We ran PBEsol on MnPt2Cu6(100) surface [C2/m, No. 12] (slab thickness = 5.3 Å) (remark: not the ground state) and found that its magnetic moment is 0.49 μB per atom.